Calculated properties

Ta₂Ag₂O₃F₆ in P2₁2₁2₁ by r²SCAN → density of states effective mass for electrons 7.7 m_e, NC (300 K) 5.4e+20 cm^-3, energy separation between the two lowest conduction bands 0.00 eV, hole DOS effective mass 34 m_e, Nv at 300 K 4.9e+21 cm^-3, energy spacing of the two uppermost valence bands 0.00 eV